crystal	case	functional	remark	log10 of the uptake rate ratio of W(110) to SiO2 at 150 °C
bare W(110) surface relative to amorphous SiO2 with 4.1 OH nm⁻²	initial uptake of tricarbonyl(trimethylenemethane)ruthenium after the inhibitor acetylacetone (enol) (100 Pa; a full layer wherever it stays), precursor at 10 Pa	transition-state theory on rev-vdW-DF2//r2SCAN+rVV10 (no better than guessing on published processes)	this method missed its lab check on sticking probabilities; first steps on ideal surfaces, not a film's selectivity; one patch of a glass that a learned potential made; the reference surface relaxed to a lower form; the slab has a lower form; this approach missed its lab check on selectivity; uptake on W(110) is rough	-26.0